With r²SCAN, we obtain for the (110) surface of Mo2C [Pnnm] (10.4 Å film) an E_surf of 2.9 J/m².